Calculated properties

With r²SCAN, we obtain for monoclinic Ca3Pd4Zn2 (space group C2/m) a Bader partial charge averaged over Ca sites of 1.38 e, a Bader partial charge averaged over Pd sites of -1.03 e and a Bader partial charge averaged over Zn sites of 0.00 e.

Calculations on monoclinic C7H5CaNO5 (space group P2_1/c) with r²SCAN+rVV10 yield a Bader partial charge averaged over Ca sites of 1.67 e, a Bader partial charge averaged over C sites of 0.66 e, a Bader partial charge averaged over O sites of -1.29 e, a Bader partial charge averaged over N sites of -1.32 e and a Bader partial charge averaged over H sites of 0.30 e.

Calculations on monoclinic Ca2Ir2Zn3Sn (space group Cm) with r²SCAN yield a Bader partial charge averaged over Ca sites of 1.39 e, a Bader partial charge averaged over Ir sites of -1.53 e, a Bader partial charge averaged over Zn sites of 0.06 e and a Bader partial charge averaged over Sn sites of 0.11 e.

With r²SCAN, we obtain for cubic Ir3InB (space group Pm-3m) a Bader partial charge averaged over Ir sites of -0.40 e, a Bader partial charge averaged over In sites of 1.11 e and a Bader partial charge averaged over B sites of 0.09 e.

With r²SCAN, we obtain for β′-Mg9Si5 a Bader partial charge averaged over Mg sites of 1.55 e and a Bader partial charge averaged over Si sites of -2.79 e.

Calculations on Li2ZnI3Br (space group Pmn21) with r²SCAN+rVV10 yield a Bader partial charge averaged over Li sites of 0.89 e, a Bader partial charge averaged over Zn sites of 0.88 e, a Bader partial charge averaged over I sites of -0.64 e and a Bader partial charge averaged over Br sites of -0.73 e.

Calculations on Sr5Cd2Sb5F (space group Cmcm) with r²SCAN+rVV10 yield a Bader partial charge averaged over Sr sites of 1.44 e, a Bader partial charge averaged over Cd sites of 0.12 e, a Bader partial charge averaged over Sb sites of -1.31 e and a Bader partial charge averaged over F sites of -0.90 e.

With r²SCAN, we obtain for rhombohedral AgNiSe2 (space group R-3m) a Bader partial charge averaged over Ag sites of 0.41 e, a Bader partial charge averaged over Ni sites of 0.61 e and a Bader partial charge averaged over Se sites of -0.51 e.

With r²SCAN+rVV10, we obtain for monoclinic C7H4Cl2O (space group P2_1/c) a Bader partial charge averaged over C sites of 0.18 e, a Bader partial charge averaged over H sites of 0.10 e, a Bader partial charge averaged over O sites of -1.17 e and a Bader partial charge averaged over Cl sites of -0.22 e.

With r²SCAN, we obtain for monoclinic Sr2Zr3O8 (space group C2/m) a Bader partial charge averaged over Sr sites of 1.65 e, a Bader partial charge averaged over Zr sites of 2.62 e and a Bader partial charge averaged over O sites of -1.39 e.

Calculations on monoclinic ZrCu (space group Cm) with r²SCAN yield a Bader partial charge averaged over Zr sites of 1.24 e and a Bader partial charge averaged over Cu sites of -1.24 e.

With r²SCAN+rVV10, we obtain for Li2Nb4O11 (space group C2/m) a Bader partial charge averaged over Li sites of 0.93 e, a Bader partial charge averaged over Nb sites of 2.80 e and a Bader partial charge averaged over O sites of -1.19 e.

Calculations on monoclinic BaNi(PO4)2 (space group C2/m) with r²SCAN+U yield a Bader partial charge averaged over Ba sites of 1.72 e, a Bader partial charge averaged over Ni sites of 1.70 e, a Bader partial charge averaged over P sites of 3.86 e and a Bader partial charge averaged over O sites of -1.39 e.

With r²SCAN, we obtain for hexagonal SrPd6Si4 (space group P-6m2) a Bader partial charge averaged over Sr sites of 1.38 e, a Bader partial charge averaged over Pd sites of -0.52 e and a Bader partial charge averaged over Si sites of 0.43 e.

Calculations on Ag2Au5Ga (space group Pbam) with r²SCAN yield a Bader partial charge averaged over Ag sites of 0.27 e, a Bader partial charge averaged over Au sites of -0.26 e and a Bader partial charge averaged over Ga sites of 0.75 e.

Calculations on tetragonal SrZn2Ga6 (space group P4/mmm) with r²SCAN yield a Bader partial charge averaged over Sr sites of 1.40 e, a Bader partial charge averaged over Zn sites of -0.16 e and a Bader partial charge averaged over Ga sites of -0.18 e.

Calculations on orthorhombic CsSrVF6 (space group Imma) with r²SCAN+U yield a Bader partial charge averaged over Cs sites of 0.94 e, a Bader partial charge averaged over Sr sites of 1.73 e, a Bader partial charge averaged over V sites of 2.11 e and a Bader partial charge averaged over F sites of -0.80 e.

With r²SCAN+rVV10, we obtain for C26H38Cl2N2O4Ru2 (space group P-1) a Bader partial charge averaged over N sites of -0.89 e, a Bader partial charge averaged over H sites of 0.05 e, a Bader partial charge averaged over Ru sites of 1.11 e, a Bader partial charge averaged over C sites of 0.15 e, a Bader partial charge averaged over O sites of -1.18 e and a Bader partial charge averaged over Cl sites of -0.64 e.

Calculations on Mg2ZnIn (space group I4/mmm) with r²SCAN yield a Bader partial charge averaged over Mg sites of 1.46 e, a Bader partial charge averaged over Zn sites of -1.19 e and a Bader partial charge averaged over In sites of -1.74 e.

With r²SCAN, we obtain for Ra2YNbO6 (space group Fm-3m) a Bader partial charge averaged over Ra sites of 1.61 e, a Bader partial charge averaged over Y sites of 2.21 e, a Bader partial charge averaged over Nb sites of 2.85 e and a Bader partial charge averaged over O sites of -1.38 e.

With r²SCAN, we obtain for tetragonal HfPd2Bi (space group P4/mmm) a Bader partial charge averaged over Hf sites of 1.79 e, a Bader partial charge averaged over Pd sites of -0.89 e and a Bader partial charge averaged over Bi sites of 0.00 e.

Calculations on trigonal Na2PaBr6 (space group P-31c) with r²SCAN+rVV10 yield a Bader partial charge averaged over Na sites of 0.87 e, a Bader partial charge averaged over Pa sites of 2.32 e and a Bader partial charge averaged over Br sites of -0.68 e.

Calculations on hexagonal Y10Sb3Te3 (space group P-62m) with r²SCAN+rVV10 yield a Bader partial charge averaged over Y sites of 1.19 e, a Bader partial charge averaged over Sb sites of -2.15 e and a Bader partial charge averaged over Te sites of -1.82 e.

With r²SCAN+U+rVV10, we obtain for monoclinic CoOF3 (space group C2/m) a Bader partial charge averaged over Co sites of 1.94 e, a Bader partial charge averaged over O sites of 0.01 e and a Bader partial charge averaged over F sites of -0.65 e.